DFT results

TiPtAu [I4mm] by DFT (PBEsol) -> lowest zone-center optical phonon frequency (negative if imaginary) 113.0 cm^-1
Fe4Ni5 [I4/mmm] by EAM (force field) -> lowest zone-center optical phonon frequency (negative if imaginary) 210.8 cm^-1
In3GaTe2Se2 [Pm] by PET-OMat-S+D3(BJ) (machine-learned potential) -> lowest zone-center optical phonon frequency (negative if imaginary) 35.37 cm^-1
FeCo3Pt [P21/m] by EAM (force field) -> lowest zone-center optical phonon frequency (negative if imaginary) 91.83 cm^-1
MgCu3Zn2 [P63/mmc] by PET-OMat-S (machine-learned potential) -> lowest zone-center optical phonon frequency (negative if imaginary) 45.29 cm^-1
Rb2CdSnTe4 [I-42m] by PET-OMAD-S (machine-learned potential) -> lowest zone-center optical phonon frequency (negative if imaginary) 35.30 cm^-1
LaZnAsN [P63mc] by PET-OMAD-S (machine-learned potential) -> lowest zone-center optical phonon frequency (negative if imaginary) 43.29 cm^-1
Pd6CuAs [I4/mmm] by DFT (PBEsol) -> lowest zone-center optical phonon frequency (negative if imaginary) 107.7 cm^-1
TiNbO4 [Pmma] by DFT (PBEsol) (remark: doubtful) -> lowest zone-center optical phonon frequency (negative if imaginary) 26.88 cm^-1
Ca2RhF8 [C2/m] by DFT (PBEsol) -> lowest zone-center optical phonon frequency (negative if imaginary) 101.0 cm^-1
V3Mo2Rh [P4/mmm] by MACE-MPA-0 (machine-learned potential) -> lowest zone-center optical phonon frequency (negative if imaginary) 97.03 cm^-1
Zr4TaC4 [I4/m] by SevenNet-0 (machine-learned potential) -> lowest zone-center optical phonon frequency (negative if imaginary) 106.2 cm^-1
BaBePH [P3m1] by rVV10+SOC -> lowest zone-center optical phonon frequency (negative if imaginary) 164.6 cm^-1
PbTi2O5 [Pmmn] by SevenNet-l3i5 (machine-learned potential) -> lowest zone-center optical phonon frequency (negative if imaginary) 28.18 cm^-1
Y4AuCu2Zn [R-3m] by DFT (PBEsol) -> lowest zone-center optical phonon frequency (negative if imaginary) 56.51 cm^-1
CrFe3Ir4 [I4/mmm] by DFT (PBEsol) (remark: doubtful) -> lowest zone-center optical phonon frequency (negative if imaginary) 92.75 cm^-1
V3W2Mo3 [Immm] by DFT (PBEsol) -> lowest zone-center optical phonon frequency (negative if imaginary) 105.1 cm^-1
Hf2CuGe [P21/m] by DFT (PBEsol) -> lowest zone-center optical phonon frequency (negative if imaginary) 81.17 cm^-1
Sr2Pd4As3 [I-4m2] by DFT (PBEsol) -> lowest zone-center optical phonon frequency (negative if imaginary) 61.95 cm^-1
Mn2Fe5Co [P3m1] by DFT (PBEsol) -> lowest zone-center optical phonon frequency (negative if imaginary) 86.01 cm^-1
TiSn3S8 [P2/m] by PET-OMAD-S+D3(BJ) (machine-learned potential) (remark: doubtful: it relaxed to a cell whose proportions differ from the given one's by over 8%) -> lowest zone-center optical phonon frequency (negative if imaginary) 32.62 cm^-1
NbPdGa [I4mm] by DFT (PBEsol) -> lowest zone-center optical phonon frequency (negative if imaginary) 139.1 cm^-1
PdCuIn4 [I422] by DFT (PBEsol) -> lowest zone-center optical phonon frequency (negative if imaginary) 75.59 cm^-1
RuRhAlSi [F-43m] by DFT (PBEsol) -> lowest zone-center optical phonon frequency (negative if imaginary) 213.3 cm^-1
CoPt2Ni [R-3m] by MACE-MPA-0 (machine-learned potential) -> lowest zone-center optical phonon frequency (negative if imaginary) 59.26 cm^-1
InAl2As3 [Cc] by DFT (PBEsol) -> lowest zone-center optical phonon frequency (negative if imaginary) 51.90 cm^-1
Sc2Ag3Ga2 [Cmmm] by MACE-MPA-0 (machine-learned potential) -> lowest zone-center optical phonon frequency (negative if imaginary) 59.35 cm^-1
TaNbC2 [P4/nmm] by MACE-MPA-0 (machine-learned potential) -> lowest zone-center optical phonon frequency (negative if imaginary) 105.1 cm^-1
HfZrSnS6 [R3] by rVV10 -> lowest zone-center optical phonon frequency (negative if imaginary) 38.05 cm^-1
TiV2Ir [F-43m] by DFT (PBEsol) -> lowest zone-center optical phonon frequency (negative if imaginary) 209.5 cm^-1
NbW3Mo2 [P4/mmm] by PET-OMat-S (machine-learned potential) -> lowest zone-center optical phonon frequency (negative if imaginary) 93.38 cm^-1
Hf5TaFe4 [P4/mmm] by PET-OMat-S (machine-learned potential) -> lowest zone-center optical phonon frequency (negative if imaginary) 41.30 cm^-1